| crystal | symmetry | case | method | result |
|---|---|---|---|---|
| Ta3Se2 | Aem2 | - | MACE-MPA-0 (machine-learned potential) | heat of formation -0.51 eV atom⁻¹ |
| TiMoSi4 | Amm2 | +1.6% uniaxial strain along [100] | PBEsol | largest Si–ligand distance in the first coordination shell 2.758 angstrom; average strain perpendicular to the loading direction -0.897 % |